Calculations on tetragonal Ba2CdTe2F2 (P-4m2) with PBEsol yield a static ε_r of 12.7.

Calculations on orthorhombic NiPdAg4 (Pmmm) with PBEsol yield a Θ_D (elastic) of 272.4 K.

With HSE03, we obtain for orthorhombic BaSBr (Immm) a calculated minimum direct energy gap of 3.205 eV.

Calculations on tetragonal Sr5SSe4 (I4/mmm) (pressurized to 1 GPa) with PET-MAD-S 1.6 (machine-learned potential) yield a cell volume per atom of 29.6 Å³/atom.